{"compound": "anti-CdI2-type Ti2O", "space_group": "P-3m1", "system": "-3% uniaxial strain along [1-100]", "method": "SCAN", "density of states within about 0.2 eV of the Fermi energy [states/eV per atom]": 0.342, "mean Fermi velocity ⟨vF⟩ [10⁵ m/s]": 4.017}